{"compound": "RbFe2S3", "space_group": "Cmcm", "method": "DFT (r2SCAN)", "C44 [GPa]": 7.3, "C55 [GPa]": 16.6, "C66 [GPa]": 8.7}
{"compound": "La₂Ru", "space_group": "#62", "method": "DFT (r2SCAN)", "dip position in the reflection spectrum [nm]": 650, "reflectance at the local minimum of the reflection spectrum [%]": 49}
{"compound": "Cs₄AgI₃", "space_group": "#65", "method": "r2SCAN+rVV10 shifted to the HSE06 gap", "calculated energy difference ΔE (absorption onset minus band gap) [eV]": 0.02, "direct optical absorption onset E_onset at 10 μm⁻¹ [eV]": 2.73, "α_dir(589 nm) [per μm]": 0.00, "limiting efficiency of a 0.5-micrometre-thick solar cell based on the direct absorption spectrum [%]": 9.1}
{"compound": "SrFe₆Ge₆", "space_group": "#191", "method": "DFT (r2SCAN)", "log-log slope of magnetic moment versus volume": 0.83, "K [GPa]": 112}
{"compound": "SmMg₂H₇", "space_group": "#92", "method": "DFT (r2SCAN)", "electron effective mass in the ab plane [mₑ]": 1.1, "me* along c [mₑ]": 1.9}
{"compound": "Tl2InCrCl6", "space_group": "R-3", "method": "r2SCAN+U+rVV10", "n-type DOS effective mass [mₑ]": 5.6, "Nc at 300 K [cm^-3]": 3.3e+20, "energy difference from the first conduction band to the next with the same spin [eV]": 0.05, "effective mass (holes) [mₑ]": 1.2, "DOS effective mass m*_DOS (holes) [mₑ]": 2.3, "hole effective density of states (Nv) at 300 K [cm^-3]": 8.6e+19}
{"compound": "CdIn₂TiO₆", "space_group": "#146", "method": "DFT (r2SCAN)", "cadmium 4d occupation number per atom": 9.9, "centre of gravity of the occupied Cd 4d states with respect to the top of the valence band [eV]": -6.40, "indium 5s occupation number per atom": 0.5, "centre of gravity of the occupied In 5s states with respect to the top of the valence band [eV]": -4.83, "indium 5p occupation number per atom": 0.7, "centre of gravity of the occupied In 5p states with respect to the top of the valence band [eV]": -3.26}
{"compound": "KU2(PO4)3", "space_group": "R-3c", "method": "r2SCAN+U", "width of the fully spin-polarized energy window below the VBM [eV]": 2.09, "spin splitting between the conduction band edges [eV]": 0.83}
{"compound": "MgPtAuIn", "space_group": "P4mm", "method": "DFT (r2SCAN)", "ε1 at 633 nm": -13, "imaginary part of the dielectric function at 633 nm": 18}
{"compound": "Mg2Cu2AgZn5", "space_group": "P4/mbm", "method": "DFT (r2SCAN)", "Bader volume averaged over Mg sites [Å^3]": 6.2, "Bader volume averaged over Cu sites [Å^3]": 17.4, "Bader volume averaged over Ag sites [Å^3]": 20.6, "Bader volume averaged over Zn sites [Å^3]": 16.9}
{"compound": "1T-chromium ditelluride", "space_group": "#164", "method": "r2SCAN+rVV10", "CIELAB lightness L*": 67, "CIELAB a* (+ red, − green)": -6, "colour coordinate b*": -6, "metric chroma C*ab": 9}
{"compound": "Ga₂GeSe₄", "space_group": "#66", "method": "DFT (r2SCAN)", "selenium 4p occupation number per atom": 4.4, "centre of gravity of the occupied Se 4p states with respect to the top of the valence band [eV]": -2.23}
{"compound": "K₂FeO₃", "space_group": "#15", "method": "r2SCAN+U", "E(VB) − E(VB−1) in the spin channel of the valence-band maximum [eV]": 0.40}
{"compound": "Rb₂Zr(IO₃)₆", "space_group": "#148", "method": "DFT (r2SCAN)", "calculated min. direct gap [eV]": 4.06, "calculated band gap including spin-orbit coupling [eV]": 3.80}
{"compound": "Ca4ScPd5", "space_group": "P4/mmm", "method": "DFT (r2SCAN)", "interband contribution to ε2 at 3 eV": 5.3, "interband contribution to ε2 at 5 eV": 5.7}
{"compound": "AgGaSiO4", "space_group": "I-4", "method": "r2SCAN shifted to the HSE06 gap", "refractive index perpendicular to the c axis at 589 nm": 1.72, "nc(589 nm)": 1.70}